Simulation summary

| Crystal | Case | Theory | Remark | Result |
|---|---|---|---|---|
| C_O in W(001)/o-Hf₀.₅Zr₀.₅O₂/W(001) | in the electrode's outer plane at interface 1, at a site bonded to 2 Hf + 1 W, 7.5×10¹³ per cm² | LAK | one site in one model; the defect moves or rebonds away from this site; far spins add noise; not checked against measurements | defect formation energy at the Fermi energy of the electrode relative to graphite and O₂ molecules 4.12 eV |
| interstitial O in a stack of orthorhombic Hf0.5Zr0.5O2 between TiN(111) electrodes with 5.6 more O per nm² | 1.5 Å from the electrode's outer plane at interface 2, 6.3×10¹³ per cm² | PBEsol | one site in one model; the defect moves or rebonds away from this site; not checked against measurements | E^f at EF of the metal electrode, vs. O₂ molecules -3.62 eV |
| Si_Hf substitutional defect in an Ru(0001)/amorphous HfO₂/Ru(0001) metal-insulator-metal stack | 3.0 Å from the electrode's outer plane at interface 1, at a site bonded to 5 O + 3 Ru, 10.5×10¹³ per cm² | r²SCAN | one site in one model; includes another atom's leaving its site; includes a wider rearrangement of the stack; not checked against measurements | E^f (electrode Fermi level, μ_Si from Si, μ_Hf from hcp Hf) 2.17 eV |
| interstitial O in a stack of amorphous Al2O3 between W(110) electrodes with 6.2 more O per nm² | 3.3 Å inside the electrode from interface 1, 8.8×10¹³ per cm² | LAK | one site in one model; not checked against measurements | E^f at EF of the metal electrode, vs. O₂ molecules 0.79 eV |
| an O vacancy in a stack of monoclinic HfO2(010) between Mo(110) electrodes | 1.6 Å from the electrode's outer plane at interface 1, at a site bonded to 2 Hf + 2 Mo, 9.4×10¹³ per cm² | r²SCAN | one site in one model; not checked against measurements | E^f at EF of the metal electrode, vs. O₂ molecules 4.78 eV; scavenging energy for moving this site's O to an interstitial site inside the electrode (negative = favourable) 4.00 eV; ΔE(O: this site → nearer interface), negative if favorable 0.09 eV |
| Al substituting for N in a TiN(001)/monoclinic HfO₂(010)/TiN(001) stack carrying 7.5 extra O atoms per nm² | in the electrode's outer plane at interface 1, at a site bonded to 5 Ti, 9.4×10¹³ per cm² | LAK | one site in one model; the defect moves or rebonds away from this site; includes another atom's leaving its site; includes a wider rearrangement of the stack; not checked against measurements | formation energy at the electrode's Fermi level (against fcc Al and N2 molecules) -1.89 eV |
| oxygen vacancy in a stack of (010)-oriented monoclinic HfO₂ between two W(110) electrodes | 8.8 Å from the electrode's outer plane at interface 2, in the monoclinic HfO2, at a site bonded to 3 Hf, 9.4×10¹³ per cm² | HSE06 | one site in one model; not checked against measurements | E^f at EF of the metal electrode, vs. O₂ molecules 6.46 eV; scavenging energy for moving this site's O to an interstitial site inside the electrode (negative = favourable) 7.11 eV; ΔE(O: this site → nearer interface), negative if favorable 2.37 eV |
| N_O substitution in the Ru(0001)/amorphous SiO₂/Ru(0001) sandwich containing 1.1 extra O per nm² | 1.2 Å from the electrode's outer plane at interface 1, at a site bonded to 1 Ru + 1 Si, 10.5×10¹³ per cm² | LAK | one site in one model; the defect moves or rebonds away from this site; not checked against measurements | formation energy with the electron reservoir at the electrode Fermi level and N₂ and O₂ molecules as the atomic reservoirs 2.17 eV |
| an N vacancy in a stack of amorphous ZrO2 between TiN(001) electrodes | in the electrode's outer plane at interface 1, at a site bonded to 5 Ti, 8.6×10¹³ per cm² | LAK | one site in one model; not checked against measurements | E^f at EF of the metal electrode, vs. N₂ molecules 2.95 eV |
| interstitial N in a stack of amorphous Al2O3 between Mo(110) electrodes | 1.3 Å from the electrode's outer plane at interface 1, 8.9×10¹³ per cm² | r²SCAN | one site in one model; not checked against measurements | E^f at EF of the metal electrode, vs. N₂ molecules -1.74 eV |
| Ta vacancy in a stack of amorphous HfO2 between TaN(001) electrodes | in the electrode's outer plane at interface 1, at a site bonded to 5 N + 1 O, 8.0×10¹³ per cm² | HSE06 | one site in one model; a hybrid's energy for a metal is a doubtful reference; not checked against measurements | formation energy at the electrode's Fermi level (against bcc Ta) 0.42 eV |
| interstitial hydrogen in an m-HfO₂(001) stack contacted on both sides by Ti₃AlC(001) electrodes | 4.1 Å inside the electrode from interface 1, 7.5×10¹³ per cm² | PBEsol | one site in one model; not checked against measurements | E^f at EF of the metal electrode, vs. H₂ molecules -0.22 eV |